Task: estimate the DFT-PBEsol result for stannite-type Cu2FeSe4Sn.
Answer: electronic density of states near the Fermi level (within about 0.2 eV) 0.455 states/eV per atom, near-EF spin polarization -44.62 % and largest atomic spin magnetic moment 2.981 μ_B